DFT results

Mg2Pb2SnSe2Te3 (Imm2, No. 44) / DFT-HSE06 / formation energy: -0.68 eV/atom
ordered ZnS0.2Te0.8 (Imm2, No. 44) / DFT-HSE06 / formation energy: -0.66 eV/atom
Co5Pt2Ni (R3m) / PET-OMat-S (machine-learned potential) / formation energy: 0.06 eV/atom
Si8GeCSn6 (Cm) / DFT-r2SCAN / formation energy: 0.27 eV/atom